Within r²SCAN+rVV10, non-crystalline 25In2O3-46.2ZnO-28.7ZrO2 (mol%) (remark: a learned potential made the glass; this method failed its lab check; its conductivities tend to be low) is found to have an Allen-Feldman thermal conductivity at 100 K of 0.457 W/mK, an Allen-Feldman thermal conductivity at 150 K of 0.608 W/mK, an Allen-Feldman thermal conductivity at 200 K of 0.710 W/mK, an Allen-Feldman thermal conductivity at 250 K of 0.780 W/mK, an Allen-Feldman thermal conductivity at 400 K of 0.885 W/mK and an Allen-Feldman thermal conductivity at 500 K of 0.916 W/mK.

non-crystalline Ge38As31Te31 was studied in r²SCAN+rVV10 (remark: a learned potential made the glass; this method failed its lab check; its conductivities tend to be low), where its Allen-Feldman thermal conductivity at 600 K equals 0.173 W/mK.

Within r²SCAN+rVV10, non-crystalline Si23Ag20S57 (remark: a learned potential made the glass; this method failed its lab check; its conductivities tend to be low) is found to have an Allen-Feldman thermal conductivity at 600 K of 0.269 W/mK.

non-crystalline Sb33Ag11S39Te17 was studied in r²SCAN+rVV10 (remark: a learned potential made the glass; this method failed its lab check; its conductivities tend to be low), where its Allen-Feldman thermal conductivity at 100 K equals 0.150 W/mK, its Allen-Feldman thermal conductivity at 150 K equals 0.162 W/mK, its Allen-Feldman thermal conductivity at 200 K equals 0.168 W/mK, its Allen-Feldman thermal conductivity at 250 K equals 0.171 W/mK, its Allen-Feldman thermal conductivity at 400 K equals 0.175 W/mK and its Allen-Feldman thermal conductivity at 500 K equals 0.175 W/mK.

non-crystalline Si29Se40Te31 was studied in r²SCAN+rVV10 (remark: a learned potential made the glass; this method failed its lab check; its conductivities tend to be low), where its Allen-Feldman thermal conductivity at 600 K equals 0.126 W/mK.

Within r²SCAN+rVV10, non-crystalline SiO0.762N0.825 (remark: a learned potential made the glass; this method failed its lab check; its conductivities tend to be low) is found to have an Allen-Feldman thermal conductivity at 600 K of 1.49 W/mK.

Within r²SCAN+rVV10, non-crystalline Si65H35 (ρ = 1.953 g/cm³) (remark: a learned potential made the glass; the alloy has partly unmixed; this method failed its lab check; its conductivities tend to be low) is found to have an Allen-Feldman thermal conductivity at 600 K of 0.545 W/mK.

non-crystalline 78.2HfO2-11.7Al2O3-10.1TiO2 (mol%) was studied in r²SCAN+rVV10 (remark: a learned potential made the glass; this method failed its lab check; its conductivities tend to be low), where its Allen-Feldman thermal conductivity at 600 K equals 0.994 W/mK.

Within r²SCAN+rVV10, non-crystalline 76.5SiO2-23.5Al2O3 (mol%) (remark: a learned potential made the glass; this method failed its lab check; its conductivities tend to be low) is found to have an Allen-Feldman thermal conductivity at 100 K of 0.436 W/mK, an Allen-Feldman thermal conductivity at 150 K of 0.618 W/mK, an Allen-Feldman thermal conductivity at 200 K of 0.747 W/mK, an Allen-Feldman thermal conductivity at 250 K of 0.841 W/mK, an Allen-Feldman thermal conductivity at 400 K of 1.01 W/mK and an Allen-Feldman thermal conductivity at 500 K of 1.07 W/mK.

Within r²SCAN+rVV10, non-crystalline Si17Te56Se27 (remark: a learned potential made the glass; this method failed its lab check; its conductivities tend to be low) is found to have an Allen-Feldman thermal conductivity at 100 K of 0.112 W/mK, an Allen-Feldman thermal conductivity at 150 K of 0.116 W/mK, an Allen-Feldman thermal conductivity at 200 K of 0.118 W/mK, an Allen-Feldman thermal conductivity at 250 K of 0.119 W/mK, an Allen-Feldman thermal conductivity at 400 K of 0.121 W/mK and an Allen-Feldman thermal conductivity at 500 K of 0.121 W/mK.

Within r²SCAN+rVV10, non-crystalline 90.1ZrO2-4.7Bi2O3-5.2TiO2 (mol%) (remark: a learned potential made the glass; this method failed its lab check; its conductivities tend to be low) is found to have an Allen-Feldman thermal conductivity at 600 K of 1.14 W/mK.

non-crystalline Al0.77La0.23O1.018N0.321 was studied in r²SCAN+rVV10 (remark: a learned potential made the glass; this method failed its lab check; its conductivities tend to be low), where its Allen-Feldman thermal conductivity at 100 K equals 0.410 W/mK, its Allen-Feldman thermal conductivity at 150 K equals 0.625 W/mK, its Allen-Feldman thermal conductivity at 200 K equals 0.786 W/mK, its Allen-Feldman thermal conductivity at 250 K equals 0.903 W/mK, its Allen-Feldman thermal conductivity at 400 K equals 1.10 W/mK and its Allen-Feldman thermal conductivity at 500 K equals 1.16 W/mK.

non-crystalline Si66B34 (ρ = 2.258 g/cm³) was studied in r²SCAN+rVV10 (remark: a learned potential made the glass; this method failed its lab check; its conductivities tend to be low), where its Allen-Feldman thermal conductivity at 600 K equals 0.771 W/mK.

Within r²SCAN+rVV10, non-crystalline Ge39Sb19Te22Se20 (remark: a learned potential made the glass; this method failed its lab check; its conductivities tend to be low) is found to have an Allen-Feldman thermal conductivity at 600 K of 0.172 W/mK.

Within r²SCAN+rVV10, non-crystalline Si67C33 (ρ = 2.376 g/cm³) (remark: a learned potential made the glass; this method failed its lab check; its conductivities tend to be low) is found to have an Allen-Feldman thermal conductivity at 100 K of 0.418 W/mK, an Allen-Feldman thermal conductivity at 150 K of 0.604 W/mK, an Allen-Feldman thermal conductivity at 200 K of 0.719 W/mK, an Allen-Feldman thermal conductivity at 250 K of 0.792 W/mK, an Allen-Feldman thermal conductivity at 400 K of 0.894 W/mK and an Allen-Feldman thermal conductivity at 500 K of 0.922 W/mK.

non-crystalline 72.6SiO2-19.1K2O-8.3P2O5 (mol%) was studied in r²SCAN+rVV10 (remark: a learned potential made the glass; this method failed its lab check; its conductivities tend to be low), where its Allen-Feldman thermal conductivity at 600 K equals 0.698 W/mK.

non-crystalline Si95C5 (ρ = 2.349 g/cm³) was studied in r²SCAN+rVV10 (remark: a learned potential made the glass; this method failed its lab check; its conductivities tend to be low), where its Allen-Feldman thermal conductivity at 100 K equals 0.461 W/mK, its Allen-Feldman thermal conductivity at 150 K equals 0.610 W/mK, its Allen-Feldman thermal conductivity at 200 K equals 0.696 W/mK, its Allen-Feldman thermal conductivity at 250 K equals 0.747 W/mK, its Allen-Feldman thermal conductivity at 400 K equals 0.813 W/mK and its Allen-Feldman thermal conductivity at 500 K equals 0.830 W/mK.

non-crystalline Si59H34C7 (ρ = 2.000 g/cm³) was studied in r²SCAN+rVV10 (remark: a learned potential made the glass; the alloy has partly unmixed; this method failed its lab check; its conductivities tend to be low), where its Allen-Feldman thermal conductivity at 100 K equals 0.337 W/mK, its Allen-Feldman thermal conductivity at 150 K equals 0.429 W/mK, its Allen-Feldman thermal conductivity at 200 K equals 0.482 W/mK, its Allen-Feldman thermal conductivity at 250 K equals 0.513 W/mK, its Allen-Feldman thermal conductivity at 400 K equals 0.557 W/mK and its Allen-Feldman thermal conductivity at 500 K equals 0.568 W/mK.

non-crystalline C55Si33N12 (ρ = 2.682 g/cm³) was studied in r²SCAN+rVV10 (remark: a learned potential made the glass; this method failed its lab check; its conductivities tend to be low), where its Allen-Feldman thermal conductivity at 600 K equals 1.47 W/mK.

Within r²SCAN+rVV10, non-crystalline C49N28Si23 (ρ = 2.348 g/cm³) (remark: a learned potential made the glass; the alloy has partly unmixed; this method failed its lab check; its conductivities tend to be low) is found to have an Allen-Feldman thermal conductivity at 100 K of 0.420 W/mK, an Allen-Feldman thermal conductivity at 150 K of 0.683 W/mK, an Allen-Feldman thermal conductivity at 200 K of 0.896 W/mK, an Allen-Feldman thermal conductivity at 250 K of 1.06 W/mK, an Allen-Feldman thermal conductivity at 400 K of 1.36 W/mK and an Allen-Feldman thermal conductivity at 500 K of 1.47 W/mK.

Within r²SCAN+rVV10, amorphous Ga50In43Zn7 oxide (remark: a learned potential made the glass; this method failed its lab check; its conductivities tend to be low) is found to have an Allen-Feldman thermal conductivity at 600 K of 0.888 W/mK.

Within r²SCAN+rVV10, amorphous Zr83W17 oxide (remark: a learned potential made the glass; this method failed its lab check; its conductivities tend to be low) is found to have an Allen-Feldman thermal conductivity at 100 K of 0.441 W/mK, an Allen-Feldman thermal conductivity at 150 K of 0.621 W/mK, an Allen-Feldman thermal conductivity at 200 K of 0.750 W/mK, an Allen-Feldman thermal conductivity at 250 K of 0.842 W/mK, an Allen-Feldman thermal conductivity at 400 K of 0.989 W/mK and an Allen-Feldman thermal conductivity at 500 K of 1.04 W/mK.

non-crystalline B46Si40C14 (ρ = 2.492 g/cm³) was studied in r²SCAN+rVV10 (remark: a learned potential made the glass; this method failed its lab check; its conductivities tend to be low), where its Allen-Feldman thermal conductivity at 600 K equals 1.05 W/mK.

non-crystalline Si0.65Sr0.21Al0.14O0.86N0.573 was studied in r²SCAN+rVV10 (remark: a learned potential made the glass; this method failed its lab check; its conductivities tend to be low), where its Allen-Feldman thermal conductivity at 100 K equals 0.365 W/mK, its Allen-Feldman thermal conductivity at 150 K equals 0.526 W/mK, its Allen-Feldman thermal conductivity at 200 K equals 0.643 W/mK, its Allen-Feldman thermal conductivity at 250 K equals 0.730 W/mK, its Allen-Feldman thermal conductivity at 400 K equals 0.884 W/mK and its Allen-Feldman thermal conductivity at 500 K equals 0.938 W/mK.

amorphous Sn47Ga22In22W9 oxide was studied in r²SCAN+rVV10 (remark: a learned potential made the glass; this method failed its lab check; its conductivities tend to be low), where its Allen-Feldman thermal conductivity at 600 K equals 0.900 W/mK.

Within r²SCAN+rVV10, non-crystalline Sb20Ag15Ge15Se50 (remark: a learned potential made the glass; this method failed its lab check; its conductivities tend to be low) is found to have an Allen-Feldman thermal conductivity at 100 K of 0.164 W/mK, an Allen-Feldman thermal conductivity at 150 K of 0.174 W/mK, an Allen-Feldman thermal conductivity at 200 K of 0.178 W/mK, an Allen-Feldman thermal conductivity at 250 K of 0.180 W/mK, an Allen-Feldman thermal conductivity at 400 K of 0.183 W/mK and an Allen-Feldman thermal conductivity at 500 K of 0.183 W/mK.

non-crystalline 46.1ZrO2-41.6HfO2-12.4La2O3 (mol%) was studied in r²SCAN+rVV10 (remark: a learned potential made the glass; this method failed its lab check; its conductivities tend to be low), where its Allen-Feldman thermal conductivity at 100 K equals 0.411 W/mK, its Allen-Feldman thermal conductivity at 150 K equals 0.568 W/mK, its Allen-Feldman thermal conductivity at 200 K equals 0.682 W/mK, its Allen-Feldman thermal conductivity at 250 K equals 0.763 W/mK, its Allen-Feldman thermal conductivity at 400 K equals 0.888 W/mK and its Allen-Feldman thermal conductivity at 500 K equals 0.926 W/mK.

non-crystalline 56.6In2O3-20.4Ga2O3-23HfO2 (mol%) was studied in r²SCAN+rVV10 (remark: a learned potential made the glass; this method failed its lab check; its conductivities tend to be low), where its Allen-Feldman thermal conductivity at 100 K equals 0.434 W/mK, its Allen-Feldman thermal conductivity at 150 K equals 0.574 W/mK, its Allen-Feldman thermal conductivity at 200 K equals 0.672 W/mK, its Allen-Feldman thermal conductivity at 250 K equals 0.739 W/mK, its Allen-Feldman thermal conductivity at 400 K equals 0.843 W/mK and its Allen-Feldman thermal conductivity at 500 K equals 0.874 W/mK.

non-crystalline 74.3HfO2-14.3Ta2O5-11.4ZrO2 (mol%) was studied in r²SCAN+rVV10 (remark: a learned potential made the glass; this method failed its lab check; its conductivities tend to be low), where its Allen-Feldman thermal conductivity at 600 K equals 0.976 W/mK.

non-crystalline 42.9Al2O3-31.4SiO2-25.7TiO2 (mol%) was studied in r²SCAN+rVV10 (remark: a learned potential made the glass; this method failed its lab check; its conductivities tend to be low), where its Allen-Feldman thermal conductivity at 100 K equals 0.504 W/mK, its Allen-Feldman thermal conductivity at 150 K equals 0.758 W/mK, its Allen-Feldman thermal conductivity at 200 K equals 0.948 W/mK, its Allen-Feldman thermal conductivity at 250 K equals 1.09 W/mK, its Allen-Feldman thermal conductivity at 400 K equals 1.32 W/mK and its Allen-Feldman thermal conductivity at 500 K equals 1.40 W/mK.

amorphous Sn51Al30Ga19 oxide was studied in r²SCAN+rVV10 (remark: a learned potential made the glass; this method failed its lab check; its conductivities tend to be low), where its Allen-Feldman thermal conductivity at 600 K equals 1.03 W/mK.

Within r²SCAN+rVV10, amorphous Si50Sr27Al23 oxide (remark: a learned potential made the glass; this method failed its lab check; its conductivities tend to be low) is found to have an Allen-Feldman thermal conductivity at 600 K of 0.887 W/mK.